diamond cubic Si (Fd-3m), interstitial Ca, charge +1, spin 1/2, about C3v symmetry, nucleus: Si with 4 Si at 2.35 to 2.36 Å, 8.07 Å from the atom with the most spin, mean of 6 alike | PBEsol on HSE06 geometries (remark: probably depends on the cell's size; the isotropic part lacks core polarization) | isotropic hyperfine constant a(²⁹Si): -15.4 MHz | ²⁹Si anisotropic hyperfine parameter b (with A∥ = a + 2b): -0.13 MHz
beta-silicon nitride (#176), Al(Si)–O(i) complex, charge 0, spin 1/2, about C1 symmetry, nucleus: Si with 4 N at 1.72 to 1.74 Å, 3.07 Å from the atom with the most spin | DD-PBE0 on HSE06 geometries (remark: the isotropic part lacks core polarization) | isotropic hyperfine constant a(²⁹Si): 12.5 MHz | ²⁹Si anisotropic hyperfine parameter b (with A∥ = a + 2b): -0.32 MHz
4H-silicon carbide (#186), V(C)–V(Si) complex, 4H polytype, charge +1, spin 3/2, on the hexagonal site of C and the hexagonal site of Si, about C3v symmetry, nucleus: Si with 4 C at 1.88 to 1.89 Å, 4.61 Å from the atom with the most spin, mean of 3 alike | HSE (remark: a state with opposed spins is lower; not HSE06's ground state; the isotropic part lacks core polarization) | isotropic hyperfine constant a(²⁹Si): -1.88 MHz | ²⁹Si anisotropic hyperfine parameter b (with A∥ = a + 2b): -0.43 MHz
alpha-quartz silica, F(O)–V(Si) complex, charge -2, spin 1/2, about C1 symmetry, nucleus: Si with 4 O at 1.58 to 1.66 Å, 3.54 Å from the atom with the most spin | r2SCAN on HSE06 geometries (remark: HSE06, which gave the structure, may spread the hole too far; the isotropic part lacks core polarization) | isotropic hyperfine constant a(²⁹Si): -6.32 MHz | ²⁹Si anisotropic hyperfine parameter b (with A∥ = a + 2b): -4.49 MHz